Relaxed structures from a DFT study of Zn substituting for Si at the (011) twin boundary in MnP-type NiSi

They can include metastable forms and reference structures, such as a clean host or a free molecule. Learned potentials proposed many of the starting structures, and made any amorphous part.

A periodic cell (Ni80Si79Zn), relaxed in r2SCAN with the first 24 atoms held:
160
Lattice="5.111 6.4961 0 -5.111 6.4961 0 0 0 28.746" pbc="T T T"
Ni 1.278 2.086 0
Ni -1.278 2.733 0
Ni -1.278 5.334 0
Ni 3.833 5.334 0
Ni -3.833 5.981 0
Ni 1.278 5.981 0
Ni 1.278 8.582 0
Ni -1.278 9.229 0
Si -0.401 0.762 0.951
Si 0.401 4.01 0.951
Si -0.401 7.258 0.951
Si 0.401 10.507 0.951
Si -2.846 5.54 1.96
Si 2.265 5.54 1.96
Si -2.265 8.788 1.96
Si 2.846 8.788 1.96
Si -0.291 2.292 26.787
Si 0.291 5.54 26.787
Si -0.291 8.788 26.787
Si 0.291 12.036 26.787
Si -2.956 4.011 27.796
Si 2.155 4.01 27.796
Si -2.155 7.258 27.796
Si 2.956 7.258 27.796
Ni -1.218 4.212 2.687
Ni -3.894 7.46 2.686
Ni 1.218 7.46 2.688
Ni -1.219 10.708 2.688
Ni 1.315 3.664 3.07
Ni -1.317 6.911 3.07
Ni 3.794 6.911 3.071
Ni 1.314 10.159 3.07
Si -0.347 2.344 3.845
Si 0.345 5.592 3.846
Si -0.35 8.841 3.844
Si 0.344 12.088 3.844
Si -2.189 3.991 4.79
Si 2.92 3.995 4.792
Si -2.926 7.24 4.791
Si 2.188 7.241 4.793
Ni 1.239 2.694 5.59
Ni -1.245 5.937 5.587
Ni 3.867 5.939 5.594
Ni 1.237 9.191 5.584
Ni -1.319 2.11 5.93
Ni -3.798 5.354 5.926
Ni 1.314 5.357 5.934
Ni -1.325 8.608 5.929
Si 0.361 0.808 6.7
Si -0.358 4.052 6.709
Si 0.35 7.306 6.692
Si -0.364 10.547 6.709
Si -2.196 5.675 7.667
Si 2.916 5.674 7.678
Si -2.929 8.936 7.678
Si 2.183 8.918 7.666
Ni 3.871 7.628 8.445
Ni 1.241 10.866 8.448
Ni 1.235 4.378 8.478
Ni -1.25 7.63 8.452
Ni -1.32 3.775 8.777
Ni -3.792 7.042 8.774
Ni 1.303 7.039 8.753
Ni -1.316 10.279 8.789
Si -0.351 12.237 9.546
Si 0.362 2.479 9.608
Si -0.405 5.738 9.552
Si 0.371 8.977 9.591
Si -2.902 4.112 10.54
Si -2.222 7.379 10.543
Si 2.882 7.354 10.53
Si 2.199 4.106 10.566
Ni 1.174 6.04 11.182
Ni -1.246 2.787 11.317
Ni -3.865 6.045 11.302
Ni -1.235 9.289 11.309
Ni 3.81 5.474 11.572
Ni 1.32 2.24 11.726
Ni -1.345 5.498 11.68
Ni 1.338 8.747 11.698
Si -0.32 0.874 12.423
Si 0.295 4.185 12.423
Si -0.264 7.403 12.431
Si 0.257 10.668 12.449
Si -2.941 5.705 13.416
Zn 2.19 5.728 13.369
Si 2.951 8.919 13.445
Si -2.137 8.981 13.443
Ni 1.242 3.668 14.4
Ni -1.271 4.376 14.368
Ni -1.267 6.981 14.384
Ni 3.891 7.01 14.434
Ni -3.809 7.62 14.363
Ni 1.303 10.249 14.376
Ni 1.255 7.697 14.456
Ni -1.234 10.848 14.486
Si -0.408 2.451 15.347
Si 0.432 5.702 15.294
Si 0.435 12.207 15.331
Si -0.389 8.953 15.352
Si -2.829 4.185 16.337
Si 2.274 4.206 16.305
Si -2.27 7.439 16.329
Si 2.816 7.436 16.323
Ni 1.225 2.289 17.049
Ni -1.206 5.525 17.05
Ni 3.902 5.533 17.037
Ni 1.22 8.771 17.086
Ni -1.316 2.816 17.463
Ni -3.781 6.069 17.457
Ni 1.316 6.061 17.455
Ni -1.316 9.322 17.451
Si -0.333 0.892 18.212
Si 0.343 4.141 18.217
Si -0.344 7.388 18.217
Si 0.344 10.644 18.219
Si -2.177 5.744 19.161
Si 2.932 5.745 19.151
Si -2.923 8.994 19.159
Si 2.187 8.995 19.177
Ni -1.238 3.796 19.972
Ni -3.863 7.043 19.968
Ni 1.246 7.043 19.968
Ni -1.24 10.294 19.965
Ni 1.32 4.385 20.295
Ni -1.314 7.632 20.297
Ni 3.801 7.631 20.293
Ni 1.32 10.883 20.3
Si 0.37 2.436 21.072
Si -0.361 5.685 21.077
Si 0.366 8.933 21.076
Si -0.364 12.181 21.074
Si -2.192 4.058 22.047
Si 2.92 4.057 22.043
Si -2.913 7.305 22.045
Si 2.198 7.306 22.043
Ni -1.235 2.111 22.817
Ni -3.871 5.359 22.817
Ni 1.242 5.36 22.818
Ni -1.236 8.606 22.82
Ni 1.317 2.696 23.155
Ni -1.311 5.943 23.159
Ni 3.799 5.944 23.156
Ni 1.316 9.191 23.158
Si 0.371 0.747 23.955
Si -0.365 3.994 23.956
Si 0.371 7.242 23.957
Si -0.366 10.491 23.956
Si -2.901 5.593 24.902
Si 2.211 5.593 24.902
Si -2.208 8.841 24.902
Si 2.903 8.841 24.901
Ni 1.24 3.664 25.676
Ni -1.239 6.912 25.676
Ni 3.873 6.913 25.676
Ni 1.24 10.16 25.677
Ni -1.337 4.212 26.059
Ni -3.773 7.46 26.06
Ni 1.338 7.46 26.061
Ni -1.337 10.709 26.059

A periodic cell (Ni80Si79Zn), relaxed in r2SCAN with the first 24 atoms held:
160
Lattice="5.111 6.4961 0 -5.111 6.4961 0 0 0 28.746" pbc="T T T"
Ni 1.278 2.086 0
Ni -1.278 2.733 0
Ni -1.278 5.334 0
Ni 3.833 5.334 0
Ni -3.833 5.981 0
Ni 1.278 5.981 0
Ni 1.278 8.582 0
Ni -1.278 9.229 0
Si -0.401 0.762 0.951
Si 0.401 4.01 0.951
Si -0.401 7.258 0.951
Si 0.401 10.507 0.951
Si -2.846 5.54 1.96
Si 2.265 5.54 1.96
Si -2.265 8.788 1.96
Si 2.846 8.788 1.96
Si -0.291 2.292 26.787
Si 0.291 5.54 26.787
Si -0.291 8.788 26.787
Si 0.291 12.036 26.787
Si -2.956 4.011 27.796
Si 2.155 4.01 27.796
Si -2.155 7.258 27.796
Si 2.956 7.258 27.796
Ni -1.219 4.212 2.688
Ni -3.893 7.46 2.688
Ni 1.218 7.46 2.688
Ni -1.219 10.708 2.687
Ni 1.315 3.664 3.071
Ni -1.317 6.911 3.072
Ni 3.795 6.911 3.07
Ni 1.316 10.16 3.07
Si -0.347 2.343 3.847
Si 0.345 5.592 3.846
Si -0.347 8.84 3.843
Si 0.345 12.088 3.847
Si -2.189 3.992 4.793
Si 2.923 3.991 4.792
Si -2.927 7.239 4.793
Si 2.189 7.239 4.792
Ni 1.24 2.692 5.592
Ni -1.245 5.94 5.594
Ni 3.869 5.938 5.593
Ni 1.239 9.188 5.587
Ni -1.318 2.109 5.932
Ni -3.797 5.355 5.931
Ni 1.317 5.355 5.928
Ni -1.32 8.603 5.926
Si 0.359 0.806 6.706
Si -0.36 4.054 6.706
Si 0.36 7.302 6.695
Si -0.362 10.545 6.709
Si -2.193 5.671 7.679
Si 2.922 5.674 7.676
Si -2.922 8.923 7.675
Si 2.184 8.924 7.672
Ni -1.239 7.617 8.439
Ni 1.241 4.376 8.451
Ni 3.87 7.626 8.451
Ni 1.234 10.872 8.454
Ni -1.316 3.785 8.776
Ni -3.804 7.038 8.782
Ni 1.306 7.029 8.766
Ni -1.318 10.28 8.786
Si 0.371 2.5 9.6
Si -0.36 5.721 9.608
Si 0.368 8.977 9.587
Si -0.378 12.229 9.589
Si -2.9 4.134 10.535
Si -2.207 7.372 10.51
Si 2.881 7.367 10.515
Si 2.195 4.117 10.557
Ni -1.283 2.766 11.242
Ni -3.893 6.048 11.293
Ni 1.261 6.077 11.285
Ni -1.23 9.306 11.295
Ni 1.393 2.186 11.643
Ni 3.767 5.517 11.7
Ni -1.395 5.569 11.655
Ni 1.322 8.767 11.696
Si -0.295 0.965 12.386
Si -0.278 7.408 12.408
Si 0.278 10.681 12.417
Zn 0.23 4.138 12.482
Si -2.948 5.703 13.415
Si 2.131 5.682 13.426
Si -2.165 8.972 13.406
Si 2.976 9.012 13.396
Ni 3.825 6.995 14.345
Ni -3.836 7.642 14.333
Ni -1.28 6.985 14.363
Ni 1.291 7.645 14.367
Ni 1.267 10.24 14.374
Ni -1.267 10.889 14.375
Ni 1.331 3.707 14.494
Ni -1.331 4.396 14.499
Si -0.403 2.454 15.308
Si 0.407 5.705 15.309
Si -0.4 8.954 15.312
Si 0.398 12.229 15.306
Si -2.868 4.2 16.345
Si -2.272 7.448 16.315
Si 2.841 7.442 16.31
Si 2.291 4.214 16.382
Ni 1.221 2.295 17.039
Ni -1.222 5.528 17.049
Ni 3.909 5.539 17.07
Ni 1.219 8.771 17.06
Ni -1.318 2.826 17.435
Ni -3.795 6.08 17.436
Ni 1.321 6.08 17.445
Ni -1.304 9.316 17.448
Si -0.336 0.912 18.211
Si 0.338 4.153 18.215
Si -0.344 7.387 18.212
Si 0.35 10.644 18.218
Si -2.189 5.748 19.155
Si 2.928 5.753 19.166
Si -2.926 8.999 19.152
Si 2.188 8.996 19.16
Ni -1.242 3.802 19.963
Ni -3.868 7.049 19.962
Ni 1.243 7.047 19.964
Ni -1.241 10.297 19.964
Ni 1.316 4.386 20.298
Ni -1.318 7.636 20.288
Ni 3.797 7.638 20.293
Ni 1.319 10.881 20.3
Si 0.366 2.439 21.072
Si -0.365 5.689 21.073
Si 0.364 8.933 21.073
Si -0.362 12.186 21.074
Si -2.192 4.058 22.043
Si 2.92 4.06 22.043
Si -2.915 7.305 22.041
Si 2.196 7.306 22.042
Ni -1.237 2.111 22.817
Ni -3.872 5.359 22.818
Ni 1.239 5.36 22.818
Ni -1.238 8.608 22.815
Ni 1.315 2.697 23.152
Ni -1.314 5.944 23.155
Ni 3.798 5.944 23.156
Ni 1.314 9.191 23.155
Si 0.369 0.748 23.954
Si -0.368 3.995 23.955
Si 0.368 7.243 23.955
Si -0.368 10.491 23.955
Si -2.901 5.593 24.902
Si 2.21 5.593 24.902
Si -2.209 8.841 24.9
Si 2.902 8.841 24.901
Ni 1.24 3.664 25.675
Ni -1.239 6.912 25.676
Ni 3.872 6.912 25.676
Ni 1.24 10.16 25.675
Ni -1.337 4.212 26.059
Ni -3.773 7.46 26.059
Ni 1.337 7.46 26.059
Ni -1.337 10.708 26.059

A slab (Ni80Si79Zn), relaxed in r2SCAN with the first 24 atoms held:
160
Lattice="5.111 6.4961 0 -5.111 6.4961 0 0 0 40.47" pbc="T T F"
Si -0.293 2.347 19.711
Si 0.298 5.595 19.711
Si -0.293 8.843 19.711
Si 0.298 12.091 19.711
Si -2.95 4.055 20.719
Si 2.161 4.055 20.719
Si -2.156 7.303 20.719
Si 2.955 7.303 20.719
Ni 1.278 2.13 21.662
Ni -1.276 2.772 21.68
Ni -1.273 5.379 21.662
Ni 3.838 5.378 21.662
Ni -3.829 6.02 21.68
Ni 1.282 6.02 21.68
Ni 1.278 8.627 21.662
Ni -1.276 9.268 21.68
Si -0.399 0.802 22.62
Si 0.404 4.05 22.62
Si -0.399 7.298 22.62
Si 0.404 10.546 22.62
Si -2.842 5.568 23.636
Si 2.269 5.568 23.636
Si -2.263 8.816 23.636
Si 2.848 8.816 23.636
Zn 2.191 5.725 6.371
Si -2.959 5.708 6.54
Si 2.925 8.897 6.569
Si -2.177 8.975 6.567
Ni 1.242 3.704 7.33
Ni -1.279 7.005 7.293
Ni 3.889 7.038 7.327
Ni 1.285 10.259 7.293
Ni -1.347 4.381 7.497
Ni -3.758 7.618 7.549
Ni -1.33 10.849 7.537
Ni 1.313 7.67 7.585
Si -0.351 2.449 8.242
Si 0.368 5.681 8.154
Si -0.356 8.955 8.231
Si 0.347 12.178 8.221
Si -2.875 4.21 9.265
Si 2.221 4.206 9.254
Si -2.216 7.45 9.279
Si 2.894 7.476 9.262
Ni 1.238 2.277 10.048
Ni -1.222 5.521 10.031
Ni 3.875 5.531 10.014
Ni 1.234 8.781 10.042
Ni 1.312 6.107 10.302
Ni -1.302 2.856 10.372
Ni -3.8 6.099 10.358
Ni -1.307 9.347 10.364
Si -0.36 0.91 11.136
Si 0.372 4.176 11.136
Si -0.346 7.407 11.13
Si 0.35 10.667 11.133
Si -2.196 5.804 12.091
Si 2.904 5.794 12.08
Si -2.91 9.055 12.105
Si 2.2 9.055 12.101
Ni -1.234 3.864 12.885
Ni -3.87 7.109 12.886
Ni 1.245 7.106 12.881
Ni -1.237 10.355 12.894
Ni 1.321 4.442 13.227
Ni -1.31 7.692 13.21
Ni 3.794 7.69 13.214
Ni 1.318 10.946 13.21
Si 0.363 2.497 14.001
Si -0.358 5.748 13.999
Si 0.367 8.999 13.999
Si -0.365 12.244 13.996
Si -2.195 4.115 14.962
Si 2.92 4.115 14.972
Si -2.911 7.362 14.964
Si 2.196 7.36 14.964
Ni -1.238 2.168 15.738
Ni -3.871 5.417 15.737
Ni 1.24 5.416 15.743
Ni -1.235 8.664 15.74
Ni 1.316 2.749 16.087
Ni -1.312 5.998 16.084
Ni 3.799 6 16.084
Ni 1.317 9.245 16.086
Si 0.369 0.802 16.876
Si -0.366 4.05 16.877
Si 0.369 7.298 16.878
Si -0.363 10.547 16.877
Si -2.903 5.648 17.824
Si 2.208 5.648 17.827
Si -2.202 8.897 17.826
Si 2.907 8.896 17.826
Ni 1.242 3.717 18.601
Ni -1.238 6.965 18.601
Ni 3.874 6.965 18.601
Ni 1.243 10.213 18.601
Ni -1.334 4.27 18.977
Ni -3.773 7.518 18.977
Ni 1.339 7.519 18.98
Ni -1.333 10.767 18.979
Ni -1.215 4.238 24.355
Ni -3.89 7.486 24.355
Ni 1.221 7.486 24.354
Ni -1.215 10.735 24.355
Ni 1.318 3.692 24.743
Ni -1.312 6.94 24.743
Ni 3.799 6.94 24.743
Ni 1.318 10.188 24.743
Si -0.34 2.371 25.515
Si 0.346 5.619 25.515
Si -0.339 8.867 25.515
Si 0.346 12.115 25.515
Si -2.186 4.018 26.464
Si 2.925 4.018 26.464
Si -2.919 7.266 26.464
Si 2.192 7.266 26.464
Ni 1.244 2.715 27.267
Ni -1.238 5.963 27.267
Ni 3.873 5.963 27.267
Ni 1.244 9.211 27.267
Ni -1.315 2.132 27.596
Ni -3.79 5.38 27.596
Ni 1.321 5.38 27.595
Ni -1.315 8.629 27.596
Si 0.357 0.827 28.375
Si -0.351 4.075 28.375
Si 0.357 7.323 28.375
Si -0.351 10.571 28.376
Si -2.192 5.676 29.345
Si 2.919 5.676 29.344
Si -2.913 8.924 29.344
Si 2.198 8.924 29.345
Ni 1.252 4.366 30.13
Ni -1.246 7.614 30.13
Ni 3.865 7.614 30.13
Ni 1.252 10.863 30.13
Ni -1.32 3.785 30.438
Ni -3.785 7.034 30.438
Ni 1.326 7.034 30.438
Ni -1.32 10.282 30.438
Si 0.34 2.474 31.209
Si -0.333 5.721 31.209
Si 0.34 8.97 31.209
Si -0.334 12.218 31.209
Si -2.898 3.955 32.261
Si 2.213 3.955 32.261
Si -2.207 7.203 32.261
Si 2.904 7.203 32.261
Ni -1.206 2.643 32.952
Ni -3.9 5.891 32.952
Ni 1.211 5.892 32.952
Ni -1.206 9.139 32.952
Ni 1.279 2.009 33.188
Ni -1.272 5.257 33.188
Ni 3.838 5.257 33.188
Ni 1.279 8.505 33.188
Si -0.4 0.707 33.964
Si 0.406 3.955 33.964
Si -0.4 7.203 33.964
Si 0.406 10.451 33.964

A slab (Ni80Si79Zn), relaxed in r2SCAN with the first 24 atoms held:
160
Lattice="5.111 6.4961 0 -5.111 6.4961 0 0 0 40.47" pbc="T T F"
Si -0.293 2.347 19.711
Si 0.298 5.595 19.711
Si -0.293 8.843 19.711
Si 0.298 12.091 19.711
Si -2.95 4.055 20.719
Si 2.161 4.055 20.719
Si -2.156 7.303 20.719
Si 2.955 7.303 20.719
Ni 1.278 2.13 21.662
Ni -1.276 2.772 21.68
Ni -1.273 5.379 21.662
Ni 3.838 5.378 21.662
Ni -3.829 6.02 21.68
Ni 1.282 6.02 21.68
Ni 1.278 8.627 21.662
Ni -1.276 9.268 21.68
Si -0.399 0.802 22.62
Si 0.404 4.05 22.62
Si -0.399 7.298 22.62
Si 0.404 10.546 22.62
Si -2.842 5.568 23.636
Si 2.269 5.568 23.636
Si -2.263 8.816 23.636
Si 2.848 8.816 23.636
Si -2.957 5.699 6.502
Si 2.155 5.699 6.502
Si -2.151 8.948 6.503
Si 2.96 8.948 6.503
Ni 1.283 3.753 7.286
Ni -1.279 7.001 7.285
Ni 3.832 7.001 7.285
Ni 1.283 10.249 7.286
Ni -1.343 4.39 7.514
Ni -3.764 7.638 7.513
Ni 1.347 7.638 7.513
Ni -1.343 10.886 7.514
Si -0.347 2.452 8.211
Si 0.351 5.701 8.211
Si -0.347 8.949 8.211
Si 0.351 12.197 8.211
Si -2.886 4.215 9.261
Si 2.225 4.215 9.261
Si -2.221 7.463 9.261
Si 2.89 7.463 9.261
Ni 1.233 2.281 10.027
Ni -1.229 5.529 10.027
Ni 3.882 5.529 10.027
Ni 1.233 8.777 10.027
Ni -1.305 2.857 10.344
Ni -3.802 6.105 10.345
Ni 1.309 6.105 10.345
Ni -1.305 9.353 10.344
Si -0.356 0.92 11.129
Si 0.36 4.168 11.129
Si -0.356 7.416 11.129
Si 0.36 10.664 11.129
Si -2.197 5.809 12.093
Si 2.914 5.809 12.093
Si -2.909 9.057 12.093
Si 2.202 9.057 12.093
Ni -1.237 3.866 12.881
Ni -3.87 7.114 12.881
Ni 1.241 7.114 12.881
Ni -1.237 10.362 12.881
Ni 1.318 4.45 13.208
Ni -1.314 7.699 13.209
Ni 3.797 7.699 13.209
Ni 1.318 10.947 13.208
Si 0.365 2.506 13.998
Si -0.36 5.754 13.998
Si 0.365 9.002 13.998
Si -0.36 12.25 13.998
Si -2.194 4.115 14.962
Si 2.917 4.115 14.962
Si -2.913 7.363 14.962
Si 2.199 7.363 14.962
Ni -1.237 2.17 15.737
Ni -3.87 5.418 15.737
Ni 1.241 5.418 15.737
Ni -1.237 8.666 15.738
Ni 1.317 2.75 16.084
Ni -1.312 5.999 16.084
Ni 3.799 5.998 16.084
Ni 1.317 9.246 16.084
Si 0.368 0.804 16.876
Si -0.364 4.051 16.876
Si 0.369 7.3 16.876
Si -0.364 10.547 16.875
Si -2.904 5.648 17.825
Si 2.208 5.648 17.825
Si -2.203 8.896 17.825
Si 2.908 8.896 17.825
Ni 1.242 3.716 18.6
Ni -1.238 6.965 18.6
Ni 3.874 6.964 18.6
Ni 1.242 10.212 18.6
Ni -1.333 4.27 18.977
Ni -3.772 7.518 18.977
Ni 1.339 7.518 18.977
Ni -1.334 10.766 18.976
Ni -1.213 4.24 24.351
Ni -3.888 7.488 24.358
Ni 1.22 7.487 24.359
Ni -1.216 10.734 24.355
Ni 1.318 3.691 24.74
Ni -1.311 6.939 24.743
Ni 3.797 6.939 24.74
Ni 1.318 10.188 24.745
Si -0.341 2.37 25.506
Si 0.347 5.618 25.523
Si -0.342 8.867 25.521
Si 0.347 12.117 25.513
Si -2.179 4.02 26.463
Si 2.92 4.013 26.465
Si -2.919 7.262 26.471
Si 2.19 7.263 26.467
Ni 3.872 5.962 27.249
Ni 1.235 2.705 27.255
Ni -1.234 5.965 27.269
Ni 1.248 9.212 27.263
Ni -1.309 2.128 27.579
Ni -3.787 5.381 27.588
Ni 1.328 5.381 27.604
Ni -1.315 8.633 27.605
Si 0.328 0.803 28.413
Si -0.348 4.071 28.38
Si 0.36 7.321 28.383
Si -0.352 10.585 28.373
Si -2.196 5.679 29.347
Si -2.937 8.905 29.323
Si 2.218 8.913 29.329
Si 2.958 5.677 29.367
Ni 1.254 4.376 30.122
Ni -1.237 7.6 30.124
Ni 3.847 7.644 30.142
Ni 1.282 10.821 30.06
Ni -1.307 3.802 30.448
Ni 1.334 7.041 30.445
Ni -3.748 7.072 30.431
Ni -1.377 10.195 30.354
Si 0.346 2.475 31.197
Si -0.329 5.732 31.21
Si 0.337 9.005 31.169
Zn -0.31 12.146 31.31
Si -2.926 4.033 32.227
Si 2.256 4.011 32.236
Si -2.224 7.202 32.263
Si 2.909 7.204 32.268
Ni -1.222 2.684 32.929
Ni -1.211 9.162 32.921
Ni 1.213 5.921 32.956
Ni 1.297 2.047 33.176
Ni -1.27 5.276 33.191
Ni -3.852 5.916 33.18
Ni 1.277 8.533 33.154
Ni 3.769 5.292 33.425
Si -0.403 0.776 33.897
Si 0.424 3.987 33.93
Si -0.401 7.231 33.933
Si 0.383 10.451 33.923

A slab (Ni80Si79Zn), relaxed in r2SCAN with the first 24 atoms held:
160
Lattice="5.111 6.4961 0 -5.111 6.4961 0 0 0 40.47" pbc="T T F"
Si -0.293 2.347 19.711
Si 0.298 5.595 19.711
Si -0.293 8.843 19.711
Si 0.298 12.091 19.711
Si -2.95 4.055 20.719
Si 2.161 4.055 20.719
Si -2.156 7.303 20.719
Si 2.955 7.303 20.719
Ni 1.278 2.13 21.662
Ni -1.276 2.772 21.68
Ni -1.273 5.379 21.662
Ni 3.838 5.378 21.662
Ni -3.829 6.02 21.68
Ni 1.282 6.02 21.68
Ni 1.278 8.627 21.662
Ni -1.276 9.268 21.68
Si -0.399 0.802 22.62
Si 0.404 4.05 22.62
Si -0.399 7.298 22.62
Si 0.404 10.546 22.62
Si -2.842 5.568 23.636
Si 2.269 5.568 23.636
Si -2.263 8.816 23.636
Si 2.848 8.816 23.636
Si -2.92 5.644 6.58
Si 2.917 8.822 6.596
Si -2.167 8.93 6.641
Ni 1.294 10.214 7.32
Ni 1.242 3.622 7.404
Ni -1.251 6.933 7.352
Ni 3.842 6.941 7.392
Ni -1.317 4.321 7.538
Ni -3.744 7.547 7.561
Ni 1.333 7.637 7.632
Ni -1.345 10.772 7.694
Si 0.492 5.631 8.032
Si -0.354 2.357 8.221
Si -0.323 8.895 8.245
Si 0.354 12.124 8.239
Si -2.87 4.197 9.279
Si 2.174 4.221 9.293
Si -2.227 7.425 9.294
Si 2.876 7.429 9.289
Ni 1.229 2.254 10.047
Ni -1.203 5.509 10.008
Ni 3.869 5.511 10.036
Ni 1.241 8.756 10.064
Ni 1.302 6.09 10.349
Ni -1.314 9.343 10.331
Ni -1.3 2.825 10.354
Ni -3.803 6.08 10.37
Si -0.361 0.892 11.146
Si 0.354 4.154 11.142
Si -0.363 7.401 11.123
Si 0.351 10.644 11.136
Si -2.188 5.786 12.078
Si 2.906 5.787 12.097
Si -2.903 9.041 12.095
Si 2.213 9.042 12.107
Ni -1.232 3.85 12.895
Ni -3.863 7.098 12.886
Ni 1.239 7.102 12.88
Ni -1.237 10.342 12.895
Ni 1.318 4.432 13.223
Ni -1.311 7.676 13.211
Ni 3.796 7.677 13.227
Ni 1.324 10.933 13.209
Si 0.368 2.485 13.999
Si -0.357 5.738 14
Si 0.366 8.988 13.996
Si -0.358 12.231 13.995
Si -2.194 4.108 14.97
Si 2.918 4.109 14.971
Si -2.912 7.356 14.966
Si 2.192 7.355 14.965
Ni -1.237 2.16 15.742
Ni -3.87 5.412 15.738
Ni 1.24 5.41 15.745
Ni -1.235 8.659 15.741
Ni 1.317 2.745 16.087
Ni -1.311 5.993 16.085
Ni 3.8 5.994 16.082
Ni 1.315 9.239 16.085
Si 0.37 0.797 16.876
Si -0.366 4.044 16.877
Si 0.37 7.293 16.879
Si -0.362 10.543 16.878
Si -2.903 5.646 17.824
Si 2.209 5.648 17.827
Si -2.203 8.896 17.826
Si 2.906 8.895 17.826
Ni 1.243 3.716 18.601
Ni -1.238 6.965 18.6
Ni 3.874 6.965 18.6
Ni 1.243 10.212 18.602
Ni -1.333 4.27 18.977
Ni -3.773 7.517 18.978
Ni 1.339 7.518 18.982
Ni -1.333 10.766 18.979
Ni -1.215 4.239 24.355
Ni -3.89 7.487 24.357
Ni 1.22 7.485 24.352
Ni -1.215 10.734 24.356
Ni 1.319 3.692 24.742
Ni -1.314 6.941 24.745
Ni 3.799 6.94 24.745
Ni 1.318 10.188 24.742
Si -0.34 2.372 25.51
Si 0.342 5.618 25.514
Si -0.337 8.866 25.516
Si 0.347 12.115 25.516
Si -2.188 4.014 26.463
Si 2.928 4.012 26.463
Si -2.921 7.263 26.465
Si 2.182 7.255 26.461
Ni 1.243 2.711 27.265
Ni -1.241 5.962 27.268
Ni 3.873 5.961 27.262
Ni 1.244 9.206 27.269
Ni -1.321 2.119 27.581
Ni -3.787 5.38 27.598
Ni 1.313 5.37 27.591
Ni -1.31 8.621 27.597
Si 0.356 0.823 28.376
Si -0.376 4.067 28.361
Si 0.361 7.316 28.386
Si -0.347 10.57 28.369
Si 2.913 5.666 29.334
Si -2.91 8.905 29.339
Si 2.204 8.929 29.347
Si -2.188 5.681 29.356
Ni 1.234 4.356 30.069
Ni -1.239 7.611 30.145
Ni 3.858 7.599 30.116
Ni 1.255 10.866 30.136
Ni -1.325 3.794 30.447
Ni -3.792 7.034 30.446
Ni 1.334 7.036 30.449
Ni -1.32 10.273 30.422
Si 0.315 2.468 31.207
Si -0.302 5.709 31.239
Si 0.356 8.982 31.215
Si -0.343 12.204 31.218
Si 2.179 4.016 32.154
Si -2.893 3.978 32.288
Si -2.204 7.194 32.263
Si 2.907 7.254 32.272
Ni -3.91 5.906 32.946
Ni -1.237 9.165 32.922
Ni -1.186 2.679 33.001
Ni 1.238 5.927 33.003
Ni 1.3 2.047 33.169
Ni -1.259 5.285 33.222
Ni 3.827 5.291 33.233
Ni 1.272 8.548 33.207
Si -0.376 0.738 33.956
Si -0.396 7.249 33.968
Si 0.373 3.99 34.091
Si 0.399 10.479 34.059
Zn 2.651 3.805 34.745
